| compound | space group | theory | volume per atom [Å³/atom] |
|---|---|---|---|
| W5Os3B2C5 | R3m | DFT-r2SCAN | 11 |
| PrIrCuGe2 | P4/nmm | DFT-PBE | 19 |
| Sr2CoRh3Si4 | P-4m2 | DFT-r2SCAN | 18 |
| Zr5AuSb3 | P6_3/mcm | DFT-r2SCAN | 22 |
| Am3Ga4Al5 | P4/mmm | DFT-PBE | 20 |
| MnCoRhGa | F-43m | DFT-r2SCAN | 13 |
| K2MnSiO5 | P2_1 | r2SCAN+U | 14 |
| Li2MgGeO4 | Pmn2_1 | r2SCANh | 11 |